formula & symmetry & method & density of states within about 0.4 eV of the Fermi level [states/eV per atom] \\
\hline
rhombohedral O$_{12}$Y$_6$Zr & R$\bar{3}$ & r2SCAN+D3(BJ) & 0.752 \\
Sc4GeAsTe2 & P2/m & r2SCAN & 0.342 \\